Calculated properties

At the DD-PBE0 on HSE06 geometries level, a defect pair of a substitutional Au atom and a substitutional In atom (AuSi–InSi) in diamond cubic Si (Fd-3m) (Q = +1, S = 1/2, point group ~Cs) shows a net spin on all the Au atoms of 0.12 electrons, a net spin on all the In atoms of 0.01 electrons and a net spin on all the Si atoms of 0.86 electrons.